{"compound": "hydroxylated monoclinic HfO2(-111), with 2.3 terminal OH and 2.3 bridging OH per nm²", "system": "O atom (in C4H10O3P; bonded to P, and to Hf of the surface; one of 2 alike) of reacted BuPO3H2 (split into C4H10O3P (on Hf) and H (on O)), coverage 0.76 per nm²", "method": "PBEsol ΔSCF on r2SCAN+rVV10 geometries", "remark": "its lab check passed, but had no case like this; other products may be lower", "O 1s core-electron binding energy (CEBE) from the adsorbate-free substrate's vacuum level on a scale anchored to one measured line [eV]": 536.37, "XPS chemical shift of O 1s from the substrate component [eV]": 1.02}
{"compound": "α-cristobalite SiO₂(101) with 4.9 Q³ silanols/nm²", "system": "surface O atom (bonded to Si, and to Hf of the adsorbate; 0.3 Å below the adsorbate-free surface's top heavy atom) beside the adsorbed product of the step O-Hf(NEtMe)3* + H2O → O-Hf(NEtMe)2(OH)* + HNEtMe (earlier: Hf(NEtMe)4 binds at O-H and loses NEtMe as HNEtMe), areal coverage of 0.61 per square nanometer", "method": "r2SCAN ΔSCF on r2SCAN+rVV10 geometries", "remark": "its lab check passed, but had no case like this; the product may have lower forms", "O 1s core-electron binding energy (CEBE) from the adsorbate-free substrate's vacuum level on a scale anchored to one measured line [eV]": 536.40, "XPS chemical shift of O 1s from the substrate component [eV]": -1.57, "O 1s core-level shift excluding final-state screening, relative to the same line of the substrate [eV]": -0.94, "final-state component of the O 1s CLS (referenced to the substrate line) [eV]": -0.63}
{"compound": "(2×2)-O_hcp/Ru(0001) at θ_O = 0.25", "system": "O atom (bonded to O, and to Ru of the surface) of intact adsorbed O3, areal coverage of 0.99 per square nanometer", "method": "PBEsol ΔSCF on r2SCAN+rVV10 geometries", "remark": "at best metastable, as a reacted form is lower", "O 1s core-electron binding energy (CEBE) from E_F on a scale anchored to one measured line [eV]": 531.12}
{"compound": "amorphous Al2O3 with 7.2 OH per nm²", "system": "surface O atom (bonded to H and Al, and to Al of the adsorbate; 0.5 Å below the adsorbate-free surface's top heavy atom) beside intact adsorbed AlEt3, coverage 0.90 per nm²", "method": "HSE06 ΔSCF on r2SCAN+rVV10 geometries", "remark": "its lab check passed, but had no case like this; one small patch, and a learned potential made the glass; the surface is metastable, as it has a lower form", "O 1s core-electron binding energy (CEBE) from the adsorbate-free substrate's vacuum level on a scale anchored to one measured line [eV]": 537.31, "XPS chemical shift of O 1s from the substrate component [eV]": 1.32}